First-principles data

- pristine MgO(100), etch step *Mg + *OH + HF(g) → *Mg-F + H2O(g) (HF turning OH into H2O; once the site has reacted with 1 HF), 1.41 nm² surface cell: r2SCAN+rVV10 ZPE correction to the reactant adsorption energy 0.07 eV, ZPE contribution to the overall reaction energy (reactants and products both separated) 0.00 eV
- gaseous GeFI3, name: fluorotriiodogermane: ωB97M-V//ωB97X-D3(BJ) vertical ionization energy 9.85 eV
- Si-Si bond oxidation by peracetic acid in water (Si cluster model SiF₃-Si(SiH₃)₃), 1 M etchant, +3 explicit H2O, multi-step oxidation: r2SCAN-D4/SMD//B3LYP-D4 (remark: this method missed its lab check) activation free energy at 25 °C (largest rise from the reactants or any earlier minimum) 29.3 kJ/mol, lg(k/s⁻¹) per bond from Eyring theory at 25 °C and c(etchant) = 1 mol/L 7.7
- gas-phase dissociation MoCl2(OMe)⁻ → MoCl(OMe) + Cl⁻: ωB97M-V//ωB97X-D3(BJ) (remark: not checked against measurements) dissociation energy at 0 K 2.36 eV
- gas-phase dissociation GeCl(NMe2)2 → GeCl(NMe2) + NMe2: r2SCAN-D4//ωB97X-D3(BJ) (remark: not checked against measurements) energy required to break the bond at T = 0 K 0.90 eV
- first-formed intermediate in the aqueous reaction of HCl with the Y₂O₃ model cluster YCl₂(H₂O)-OY(OH)₂(H₂O) that cleaves the yttrium–oxygen bond, 3 further explicit waters, etchant at 1 mol/L, its parts already together, a path on which the metal first binds the new group; at this point: with the bond whole and a new group other than water on the metal: ωB97M-V/SMD//B3LYP-D4 Y–O(leaving group) Wiberg bond index 0.42, intrinsic atomic orbital partial charge on the central yttrium atom 1.09 e, leaving O atom charge (IAO) -0.82 e
- InGaZnO₄ (indium gallium zinc oxide) [P2/m], Ga vacancy (V_Ga), Ga and Zn ordered in rows, charge 0, spin 1/2, about C1 symmetry, nucleus: Ga with 4 O at 1.78 to 1.89 Å, 4.01 Å from the atom with the most spin: hybrid DFT (HSE06) (remark: the state is in doubt; the isotropic part lacks core polarization) smallest-magnitude principal value of the ⁶⁹Ga hyperfine tensor -4.35 MHz, ⁶⁹Ga A-tensor eigenvalue of intermediate magnitude -5.66 MHz, ⁶⁹Ga A-tensor eigenvalue of largest magnitude -5.71 MHz
- AlN(10-10) (initially clean) + 6.5 HBr(ads) per nm², removal of one surface atom as NH3(g), 0.93 nm² surface cell: RPBE//r2SCAN+rVV10 (remark: not checked against measurements; an upper bound) lowest removal energy found among the sites, with any ligands supplied by the surface 2.78 eV
- zircon-type ZrSiO₄, Zr vacancy (V_Zr), charge -3, spin 1/2, about Cs symmetry, nucleus: Si with 4 O at 1.60 to 1.69 Å, 1.69 Å from the atom with the most spin: hybrid DFT (HSE06) (remark: this charge is never the stable one; the state is in doubt; the isotropic part lacks core polarization) ²⁹Si isotropic hyperfine coupling constant 32.9 MHz, axial spin-dipolar term b of the ²⁹Si A-tensor (A∥ = a_iso + 2b) -0.99 MHz
- WC (tungsten monocarbide) [P-6m2], isolated 4.97 nm thick (0001) slab, 35 atomic layers, W-terminated on both sides, T = 300 K, transport along [1-100]: PBEsol on rescaled r2SCAN geometries (remark: not checked against measurements) ballistic conductance divided by width (G_b/W) 20.8 G₀/nm, G_ballistic/A 0.325 ×10¹⁵ S/m², specific ballistic conductance (G/A) divided by its bulk value 1.07, fraction of bulk conductivity at the same constant scattering time 1.08
- Al(CH₃)₃Cl* dissociation into Al(CH₃)₂Cl* and CH₃* on Ru(0001): harmonic transition-state theory on rev-vdW-DF2 (remark: this method missed its lab check on barriers; a bond is so stretched that an adsorbate may be little more than its pieces; the path may not begin at the reactant's pose; only an estimate, as no saddle converged; further bonds break past the saddle) base-10 logarithm of the forward reaction rate constant in s⁻¹ at 200 °C -1.2, base-10 logarithm of the forward reaction rate constant in s⁻¹ at 300 °C 1.3, base-10 logarithm of the forward reaction rate constant in s⁻¹ at 400 °C 3.1
- SiCl/Cu(111): rev-vdW-DF2 net adsorbate charge (Bader partitioning of the electron density) 0.23 e, adsorption-induced work function change at a coverage of one adsorbate per 0.9 nm² 0.05 eV, upper end of the adsorbate's harmonic vibrational spectrum 570 cm-1
- cleavage of the Si–O bond by aqueous H₂PO₄⁻ in the Si(OSiH₃)F₂-OSiH₃ cluster model of SiO₂, 3 extra explicit H2O, [etchant] = 1 M, second alternative to the lowest path found, associative: ωB97M-V/SMD//B3LYP-D4 (remark: this method missed its lab check) activation free energy at 25 °C (largest rise from the reactants or any earlier minimum) 44.6 kJ/mol
- near-interfacial V_O in model 2 of an amorphous SiO₂/InGaZnO₄ bilayer, both layers amorphous, distance to interface 1 = 3.2 Å, in a-InGaZnO₄, neighbors 2 × Ga, 1 × Zn, E_F − E_VBM(a-InGaZnO₄) = 0, μ from the O₂ molecule: hybrid DFT (HSE06) (remark: one site in one model; a nearby site is lower; a lower state of another sort isn't counted; not converged with the cell's size; a lower structure may be missing; not checked against measurements) formation energy of the defect with charge q = +2 -0.45 eV
- α-cristobalite SiO₂(101) with 4.9 Q³ silanols/nm², C atom (in C2H5Cl3Ta; bonded to 2 H, C and Ta) of the adsorbed product of the step O-TaCl4* + BEt3 → O-TaEtCl3* + BEt2Cl (earlier: TaCl5 binds at O-H and loses Cl as HCl), adsorbate coverage of 0.61 per nm²: HSE06 ΔSCF on r2SCAN+rVV10 geometries (remark: its lab check passed, but had no case like this; the product may have lower forms) E_B(C 1s) (adsorbate-free surface E_vac = 0, calibrated to one experimental line) 289.80 eV
- otherwise H-covered Ge(001)-2×1 with its in-plane lattice constant strained by +1.5%, reaction Cl* + H* → HCl(g) (recombinative desorption) at neighbouring atoms of two dimers in one row (Ge-Cl and Ge-H), 2.64 nm² surface cell: RPBE//r2SCAN+rVV10 (remark: not checked against measurements) energy change of reaction, final state = separated products 1.66 eV
- amorphous In-Ga-Zn oxide (In:Ga:Zn = 1:4:1), In atom (bonded to 5 O; to 6 O without the defect; 2.51 Å from the defect) at an O vacancy (charge +2; the missing O was bonded to 1 In and 2 Ga; nearest metals Ga at 2.4 Å, In at 2.5 Å, Ga at 2.9 Å, Ga at 2.9 Å and Ga at 3.3 Å): DFT (r2SCAN) (remark: such values missed their lab check, which had only other elements; a learned potential made the glass) indium-115 quadrupolar coupling C_Q 218 MHz, η_Q 0.29
- m-hafnium(IV) oxide, substitutional As impurity at the Hf site (As_Hf), spin-polarized, total moment 1 μB at charge state 0 and 0 μB at charge state -1: DD-r2SCAN (remark: one charge is never the lowest (negative U); the host also self-traps holes; such values missed their lab check) emission linewidth at 0 K for hole capture by the -1 charge state 0.49 eV
- the gas-phase reaction AsH3 → AsH + H2: CCSD(T)//PBE0-D3(BJ) (remark: not checked against measurements) 298 K reaction enthalpy 162.2 kJ/mol
- α-Al₂O₃ (0001) (hydroxylated, bridging OH: 15.3 nm⁻²), Ir atom (in C10H14IrO4; bonded to 3 O, and to 3 O of the surface) of the adsorbed product of the step O-H* + Ir(acac)3 → O-Ir(acac)2* + Hacac, adsorbate coverage of 0.73 per nm²: PBEsol ΔSCF on r2SCAN+rVV10 geometries (remark: not checked against measurements; the product may have lower forms; less sure for a transition metal in a compound) core-level Ir 4f7/2 binding-energy shift (relative to Ir bonded to 6 O in gaseous Ir(acac)3) -0.86 eV
- gaseous RuF4, name: ruthenium tetrafluoride: B2GP-PLYP-D3(BJ)//ωB97X-D3(BJ) (remark: not checked against measurements) vertical ionization energy 12.20 eV, electron affinity (vertical) 4.03 eV, adiabatic electron affinity (AEA) 4.43 eV, anion VDE 4.57 eV
- Sc/W co-substituted anatase TiO₂ with 2 Sc and 1 W on the Ti sublattice per 8 f.u., space group Cm, lowest-energy configuration sampled, fully relaxed at zero pressure: HSE06 on r2SCAN+rVV10 geometries (remark: not checked against measurements) theoretical E_gap 3.7 eV
- amorphous oxide of In and Ga in the atomic ratio 1:1, O atom (bonded to 3 In at 2.10 to 2.18 Å), defect-free, melt-quenched sample 4: r2SCAN with semicore states (remark: such values missed their lab check; a learned potential made the glass) ¹⁷O NMR quadrupolar coupling parameter C_Q 5.64 MHz
- Mo (molybdenum) [Im-3m], foreign Co atom on the (110) crystal face, Co atom adsorbed at the step, Co–Co spacing 8.1 Å along it, steps running along [1-11] between 11.5 Å terraces on non-reconstructed vicinal (5 4 -1): DFT (PBEsol) vertical distance above the unrelaxed step edge -0.48 Å, lateral offset from the unrelaxed step edge toward the lower terrace 2.32 Å, nearest Co–Mo separation 2.28 Å